Simulation summary

We ran r2SCAN+rVV10 on a surface N atom (bonded to 5 Ti, and to Si of the adsorbate; 0.3 Å above the adsorbate-free surface's top heavy atom) beside intact adsorbed SiMeCl3 on pristine TiN (100) facet (coverage 0.86 per nm²) (remark: at best metastable, as a reacted form is lower) and found that its shortest N–Ti bond length is 2.25 angstrom, its largest bonded N–Ti distance is 2.44 angstrom and its nitrogen–silicon bond distance to the adsorbate is 1.72 angstrom.